When a germanium-for-silicon substitution in β-silicon nitride (charge -1, spin 1/2, about Cs symmetry, nucleus: N with 2 Si at 1.70 Å and 1 Ge at 1.88 Å, 1.88 Å from the atom with the most spin) is calculated with HSE06 (remark: this charge is never the stable one), the ¹⁴N Fermi contact hyperfine constant is 20.3 MHz, the ¹⁴N dipolar HFCC A_dip (A∥ = A_iso + 2A_dip) is 1.35 MHz, the C_Q(¹⁴N) is -2.51 MHz, the EFG asymmetry parameter η is 0.38, the N↑ − N↓ in the atom's Voronoi cell is 0.033 electrons and the s-orbital spin population in the atom's PAW sphere is 0.006 electrons.